DFT results

Compound; Case; Functional; Remark; Result
non-crystalline La2Si2O7; one triplet O2 molecule, at one cell's bottleneck, in a ring of 2 La, 2 Si and 4 O atoms, centred 2 Å from the nearest atom of the undisturbed glass, closest contact O to O 2.37 Å; transition-state theory on r2SCAN+rVV10; "not checked against measurements; a learned potential made the glass; bonds of the glass change; the search can miss sites where the gas takes an electron or reacts; a lower path may be missing; uncertain by an order of magnitude or more; a real film may be far more permeable"; "decimal logarithm of the permeability P (mol m⁻¹ s⁻¹ Pa⁻¹) of that simulation cell in the dilute-gas limit at 25 °C -46.5; decimal logarithm of the permeability P (mol m⁻¹ s⁻¹ Pa⁻¹) of that simulation cell in the dilute-gas limit at 200 °C -35.2; decimal logarithm of the permeability P (mol m⁻¹ s⁻¹ Pa⁻¹) of that simulation cell in the dilute-gas limit at 400 °C -29.4; decimal logarithm of the permeability P (mol m⁻¹ s⁻¹ Pa⁻¹) of that simulation cell in the dilute-gas limit at 900 °C -23.4"
non-crystalline ZrSiO4; one Kr atom, at one cell's bottleneck, in a ring of 1 Zr, 6 Si and 7 O atoms, centred 1.67 Å from the nearest atom of the undisturbed glass, closest contact Kr to O 2.67 Å; transition-state theory on r2SCAN+rVV10; "not checked against measurements; a learned potential made the glass; uncertain by an order of magnitude or more; a real film may be far more permeable"; "decimal logarithm of the permeability P (mol m⁻¹ s⁻¹ Pa⁻¹) of that simulation cell in the dilute-gas limit at 25 °C -66.6; decimal logarithm of the permeability P (mol m⁻¹ s⁻¹ Pa⁻¹) of that simulation cell in the dilute-gas limit at 200 °C -47.4; decimal logarithm of the permeability P (mol m⁻¹ s⁻¹ Pa⁻¹) of that simulation cell in the dilute-gas limit at 400 °C -37.6; decimal logarithm of the permeability P (mol m⁻¹ s⁻¹ Pa⁻¹) of that simulation cell in the dilute-gas limit at 900 °C -27.8"
non-crystalline As2Se3; one NH3 molecule; transition-state theory on rev-vdW-DF2 on r2SCAN+rVV10 geometries; "not checked against measurements; a learned potential made the glass; uncertain by an order of magnitude or more; a real film may be far more permeable; in some cells one of the path's saddles is unconfirmed, so the barrier may be too low, or a lower path may be missing"; "lg P at 200 °C (permeability P in mol/(m·s·Pa), dilute permeant, median over 5 cells) -18.4; lg P at 400 °C (permeability P in mol/(m·s·Pa), dilute permeant, median over 5 cells) -17.3"
amorphous Y2Si2O7; one Ne atom, at one cell's bottleneck, in a ring of 2 Y, 3 Si and 5 O atoms, centred 1.22 Å from the nearest atom of the undisturbed glass, closest contact Ne to O 2.34 Å; transition-state theory on r2SCAN+rVV10; "not checked against measurements; a learned potential made the glass; bonds of the glass change; uncertain by an order of magnitude or more; a real film may be far more permeable"; "decimal logarithm of the permeability P (mol m⁻¹ s⁻¹ Pa⁻¹) of that simulation cell in the dilute-gas limit at 25 °C -48.9; decimal logarithm of the permeability P (mol m⁻¹ s⁻¹ Pa⁻¹) of that simulation cell in the dilute-gas limit at 200 °C -36.1; decimal logarithm of the permeability P (mol m⁻¹ s⁻¹ Pa⁻¹) of that simulation cell in the dilute-gas limit at 400 °C -29.5; decimal logarithm of the permeability P (mol m⁻¹ s⁻¹ Pa⁻¹) of that simulation cell in the dilute-gas limit at 900 °C -22.9"